DFT results

N/Rh(100) with 13.9 N atoms nm⁻² adsorbed on the originally clean surface, 1.15 nm² supercell by rev-vdW-DF2//r2SCAN+rVV10 (remark: a rebuilt layer, which a real surface needn't reach; r2SCAN+rVV10 missed its lab check on level shifts; r2SCAN+rVV10's magnetism here may be an artefact) => work function Φ 5.62 eV, change in work function from the unmodified surface 0.24 eV
F/Ru(10-10) with 1.1 F atoms nm⁻² adsorbed on the originally clean surface, 0.92 nm² supercell by RPBE//r2SCAN+rVV10 (remark: r2SCAN+rVV10 missed its lab check on level shifts; r2SCAN+rVV10's magnetism here may be an artefact) => work function Φ 4.88 eV, change in work function from the unmodified surface 0.31 eV
CH$_3$CH(CH$_2$)CH$_3$ adlayer on the Al/Cu-terminated (001) surface of η2-CuAl (axis setting b < c < a), supercell area of 1.23 nm² by rev-vdW-DF2 => Φ(θ = 5.7 nm⁻²) 4.34 eV, Δq$_{Bader}$ per adsorbate (mean, negative for electron gain) at 5.7 nm⁻² -0.69 e
AlPt (P2$_1$3, no. 198), free-standing (100) nanofilm (thickness 0.73 nm), 6 atomic layers, both surfaces ending in Al/Pt, truncated 0.92 Å above the next Al/Pt layer, ordered top-side H adsorbate layer, 4.2 × 10¹⁴ atoms/cm² by PBEsol on rescaled r2SCAN geometries (remark: this method missed its lab check on elements' work functions) => average work function of the top and bottom surfaces 4.79 eV
ScAl$_2$ (Fd-3m, no. 227), free-standing (111) nanofilm (thickness 1.53 nm), 13 atomic planes, both surfaces ending in Al 1.64 Å above the adjacent Sc plane as cut by RPBE on rescaled r2SCAN geometries (remark: this method missed its lab check on elements' work functions) => work function 4.21 eV
ZrN (Fm-3m), free-standing 1.13 nm thick (110) film, 7 atomic layers by RPBE on rescaled r2SCAN geometries (remark: this method missed its lab check on elements' work functions) => work function 3.24 eV